| formula | system | functional | remark | lower bound on log10 of the ratio of uptake rates, Ru(0001) to ZrO2, at 150 °C | lower bound on log10 of the ratio of uptake rates, Ru(0001) to ZrO2, at 250 °C | lower bound on log10 of the ratio of uptake rates, Ru(0001) to ZrO2, at 350 °C | upper end of the range of log10(rate on Ru(0001) / rate on ZrO2) for uptake at 150 °C | upper end of the range of log10(rate on Ru(0001) / rate on ZrO2) for uptake at 250 °C | upper end of the range of log10(rate on Ru(0001) / rate on ZrO2) for uptake at 350 °C |
|---|---|---|---|---|---|---|---|---|---|
| bare Ru(0001) versus hydroxylated monoclinic ZrO2(-111), with 4.5 bridging OH per nm² | initial uptake of (benzene)(1,3-cyclohexadiene)ruthenium with no inhibitor, precursor at 10 Pa | transition-state theory on optB88-vdW//r²SCAN+rVV10 (no better than guessing on published processes) | r2SCAN+rVV10 missed its lab check on sticking probabilities; first steps on ideal surfaces, not a film's selectivity; the limits are for a further step that takes 1 s or no time; this approach missed its lab check on selectivity; uptake on Ru(0001) may be too high; uptake on ZrO2 may be too low | 7.9 | 7.5 | 7.3 | 17.8 | 15.4 | 13.7 |